| Compound | Symmetry | Functional | Formation energy [eV atom⁻¹] |
|---|---|---|---|
| K2NiF4-type Ba2RuO4 | I4/mmm | SevenNet-0 (machine-learned potential) | -2.06 |